First-principles data

crystal & space group & system & functional & result \\
\hline
FeAg & R-3m & +1.6% biaxial strain in the (10-10) plane, other dimensions held & DFT (PBE) & net moment 1.4 μB/atom \\
LiCa3MgB3N6 & R-3m & +1.2% biaxial strain in the (0001) plane & r2SCAN meta-GGA & strain normal to the (0001) plane -0.721 % \\
monoclinic ordered Mg0.25Cd0.5Zn0.25O & Cm, monoclinic & at 15 GPa & DFT (PBEsol) & density 7.514 g/cm³; mean distance to the nearest neighbour 2.140 Å; shortest distance from Zn to its first shell of neighbours 2.101 Å; longest distance from Zn to its first shell of neighbours 2.134 Å; change in volume -25.18 % \\
rhombohedral TiMo & R-3m, rhombohedral & at 3 GPa & r2SCAN meta-GGA & lattice constant a 3.022 Å; lattice constant c 12.08 Å; density 7.500 g/cm³; mean distance to the nearest neighbour 2.664 Å; shortest distance from Mo to its first shell of neighbours 2.664 Å; longest distance from Mo to its first shell of neighbours 3.022 Å \\